DFT results

formula & symmetry & case & theory & computed direct band gap [eV] \\
\hline
Cr2S3Se & P3m1 & at 2 GPa & HSE06+D3(BJ) & 0.893 \\